| compound | system | functional | remark | ⁶⁷Zn isotropic hyperfine interaction A_iso [MHz] | axial hyperfine parameter b(⁶⁷Zn) (where A∥ = a + 2b) [MHz] |
|---|---|---|---|---|---|
| zincite (ZnO) | Zn-site Sn paired with a missing Zn atom (Sn_Zn–v_Zn), charge +1, spin 1/2, about C1 symmetry, nucleus: Zn with 4 O at 1.97 to 1.98 Å, 3.55 Å from the atom with the most spin | DFT-HSE06 | the isotropic part lacks core polarization | -1.89 | -0.11 |